Calculations on CH2C(O)CC(CH)O* → CH2C(O)CCO* + CH* on Ir(211) precovered with 3.7 O atoms/nm² (surface cell area 1.09 nm²) with harmonic transition-state theory on rev-vdW-DF2 (remark: this method missed its lab check on clean surfaces' barriers) yield a log10 of the forward rate constant in s⁻¹ (200 °C) of -0.3, a log10 of the forward rate constant in s⁻¹ (300 °C) of 2.3, a log10 of the forward rate constant in s⁻¹ (400 °C) of 4.2 and a log10 of the backward rate constant in s⁻¹ (300 °C, per site at unit coverages) of 0.8.
Calculations on the Langmuir–Hinshelwood step Rh(CH2CHCH2)(CO)2* + O* → Rh(CO)2* + CH2CH(CH2)O* on the (211) surface of Rh precovered with 7.5 O per nm² (surface cell area 1.07 nm²) with harmonic transition-state theory on optB88-vdW//rev-vdW-DF2 (remark: the same calculation in rev-vdW-DF2 missed its lab check on clean surfaces' barriers; the layer rearranges into a higher form than its reference, and a lower one may exist; the barrier may be too low, as DFT didn't follow the whole path; DFT didn't follow the whole path; may be too fast, as any rise to the separated fragments isn't counted) yield a log10 of the forward rate constant in s⁻¹ (200 °C, per site at unit coverages) of -4.9, a log10 of the forward rate constant in s⁻¹ (300 °C, per site at unit coverages) of -1.9 and a log10 of the forward rate constant in s⁻¹ (400 °C, per site at unit coverages) of 0.2.
With harmonic transition-state theory on r²SCAN+rVV10//rev-vdW-DF2, we obtain for NH3(ads) → NH2(ads) + H(ads) on acetylacetonate-covered Mo(110) (2.3 ligands/nm²) (1.75 nm² cell, acac: acetylacetonate) (remark: the same calculation in rev-vdW-DF2 missed its lab check on clean surfaces' barriers; the layer has a lower arrangement that the search missed) a log10 of the forward rate constant in s⁻¹ (200 °C) of 8.5, a log10 of the forward rate constant in s⁻¹ (300 °C) of 9.2 and a log10 of the forward rate constant in s⁻¹ (400 °C) of 9.8.